Computed values

- InGaZnO4 in P2/m, H(i)-O(i), Ga and Zn ordered in rows, charge +1, C1 symmetry, local vibrational mode: the 2nd highest of 4, a bend or wag of H across its bond to O: RPBE at r²SCAN's lattice ω_harm 1050 cm⁻¹
- diamond cubic Si in Fd-3m, Pd(Si), charge -1, spin 1/2, about C1 symmetry, nucleus: Si with 4 Si at 2.34 to 2.36 Å, 3.88 Å from the atom with the most spin: r²SCAN on HSE06 geometries (remark: not the lowest state that a search found; the ground state is unsure; rough, as it's sensitive to the k-mesh; the isotropic part lacks core polarization) isotropic ²⁹Si hyperfine parameter A_iso -28.7 MHz, axial spin-dipolar term b of the ²⁹Si A-tensor (A∥ = a_iso + 2b) -3.46 MHz
- Σ25 (534)[11-2] symmetric tilt grain boundary in fcc Ir: r²SCAN + Landauer transport (remark: this method missed its lab check; may not be converged) specific resistance 0.587 fΩ m², mean electron reflection probability 53.2 %, Landauer conductance per unit area 0.9064 ×10¹⁵ S/m²
- bare (110) face of tungsten, reaction Hf(MeCp)2Me(OMe) → C14H19HfO* + H* (by C-H scission; Hf(MeCp)2Me(OMe) = methoxo(methyl)bis(methylcyclopentadienyl)hafnium) at a full inhibitor layer of pyridine (bound by pyridine → C5H4N* + ½ H2; 4.7 per nm²), less one molecule per cell,, 10 Pa gas pressure, 1.48 nm² cell: transition-state theory on r²SCAN+rVV10 (remark: not checked against measurements; a product has no bond to the surface, and might desorb; assumes that the H is carried off; the reference layer relaxed to a lower form; with estimated vibrations) common logarithm of the net per-site reaction rate in s⁻¹ at 150 °C, competition from other reactions ignored -7.6, common logarithm of the net per-site reaction rate in s⁻¹ at 250 °C, competition from other reactions ignored -7.0, common logarithm of the net per-site reaction rate in s⁻¹ at 350 °C, competition from other reactions ignored -6.5